DFT results

Cs2NiBrCl5 (I4mm, tetragonal), Te(Br), 1 of 4 replaced / SevenNet-0 (machine-learned potential) / substitution energy: -3.1 eV
Ga4P2AsSb (Pm, monoclinic), Sn(As), 1 of 4 replaced / PET-OMAD-S (machine-learned potential) / substitution energy: 1.3 eV
Sc12TiIn3 (P4/mmm, tetragonal), Mg(In) (site 1 of 2), 1 of 6 replaced / r²SCAN / substitution energy: 1.4 eV
Sr3Pd (Cmcm, orthorhombic), Ca(Sr) (14-fold site), 1 of 18 replaced / PET-OMAD-S (machine-learned potential) / substitution energy: 0.0 eV
HgZn2Te3 (C2, monoclinic), Ag(Hg), 1 of 4 replaced / HSE06 (remark: doubtful: it includes the strain energy of another functional's geometry) / substitution energy: 0.7 eV
chalcopyrite silver indium telluride, Se(Te), 1 of 16 replaced / HSE06 / substitution energy: -0.2 eV
C15 Laves phase TaV2, Na(Ta), 1 of 8 replaced / HSE06 (remark: doubtful: it includes the strain energy of another functional's geometry) / substitution energy: 5.0 eV
In5GaN4As2 (P1, triclinic), Sn(As) (next to 1 Ga and 3 In), 1 of 4 replaced / r²SCAN / substitution energy: 1.8 eV
Mg3Y3AgCuZn (P3, trigonal), In(Zn), 1 of 6 replaced / BEEF-vdW (remark: doubtful: it includes the strain energy of another functional's geometry) / substitution energy: -0.2 eV
Zr2Fe2In (P4/mbm, tetragonal), Ta(Zr), 1 of 12 replaced / MS-PBEl (remark: doubtful: it includes the strain energy of another functional's geometry) / substitution energy: 0.8 eV
Zr2Pt2GaBi (I-42d, tetragonal), Si(Ga), 1 of 4 replaced / PET-MAD-S 1.6 (machine-learned potential) / substitution energy: 0.0 eV
Ge3Bi2Te6 (Cm, monoclinic), Se(Te) (site 4 of 6), 1 of 18 replaced / r2SCAN+rVV10 / substitution energy: -0.3 eV
In3GaSb4 (C2, monoclinic), Sn(Sb) (site 1 of 2), 1 of 12 replaced / PET-OMat-S (machine-learned potential) / substitution energy: 0.1 eV
ScIn2S4 (Imma, orthorhombic), Sn(In) (4-fold site), 1 of 8 replaced / r²SCAN / substitution energy: 0.5 eV
Sr2Zn2GeSn (P-6m2, hexagonal), Si(Ge), 1 of 4 replaced / r2SCAN+D3(BJ)-ATM / substitution energy: 0.4 eV
Sn7GeO8 (P4mm, tetragonal), Al(Sn) (site 3 of 5), 1 of 14 replaced / revTPSS (remark: doubtful: it includes the strain energy of another functional's geometry) / substitution energy: -1.2 eV
InGaAl2P4 (P-4m2), Cd substituting for Al (site 3 of 3), 1 in 8 / BLYP (remark: doubtful: it includes the strain energy of another functional's geometry) / substitution energy: 2.2 eV
Cd5ZnS3Te3 (Cm, monoclinic), Ga(Cd) (site 2 of 5), 1 of 15 replaced / GGA-PBEsol (remark: doubtful) / substitution energy: 0.9 eV
beta-cobalt aluminide, Sb(Co), 1 of 16 replaced / GGA-PBEsol (remark: doubtful: two programs disagree under PBEsol) / substitution energy: 4.5 eV
Cu3SbSe4 (I-42m), Bi substituting for Sb, 1 in 4 / PET-MAD-S 1.6 (machine-learned potential) / substitution energy: 0.1 eV
Zr2PdNi3In2 (P-4m2), Hf substituting for Zr, 1 in 8 / r2SCAN+rVV10 / substitution energy: 0.0 eV
magnesium germanium phosphide (I-42d, tetragonal), Pd(Mg), 1 of 8 replaced / HSE06 (remark: doubtful: it includes the strain energy of another functional's geometry) / substitution energy: 1.3 eV
1T-titanium ditelluride, Al(Ti), 1 of 9 replaced / r2SCAN+D3(BJ) / substitution energy: 1.7 eV
HfAuIn (F-43m, cubic), Ag(Au), 1 of 16 replaced / rev-vdW-DF2 (remark: doubtful: it includes the strain energy of another functional's geometry) / substitution energy: 1.5 eV